Crystal & Space group & System & Functional & Calculated Eg [eV] & measured \\
\hline
FeTaS4 & P-6m2, no. 187 & +3% biaxial (0001) strain at constant perpendicular cell length & PBE+D3(BJ) & 0.0 & - \\
B2NP & P-3m1, no. 164 & - & rSCAN & 0.0 & - \\
ordered Sn0.25Ge0.375Si0.375 & Cm, no. 8 & +0.8% strain applied along the [001] axis & DFT-r2SCAN & 0.0 & - \\
Rb4ZrSe4 & P-43m, no. 215 & - & DFT-PBE & 2.7 & - \\
zinc-blende ZnS & F-43m, no. 216 & +2% (111) biaxial strain & DFT-PBE & 1.8 & unstrained ZnS (cubic, F-43m): band gap = 3.68 eV (298 K) \\
Ag2MnSn & Fm-3m, no. 225 & in the Ni2MnSn lattice & DFT-PBE & 0.0 & - \\
EuGe2 (europium digermanide) & P6/mmm, no. 191 & +3% (0001) biaxial strain & DFT (LDA) & 0.0 & - \\
La2RuAlO6 & R-3, no. 148 & -0.5% strain applied along the [0001] axis & DFT-PBEsol & 0.0 & - \\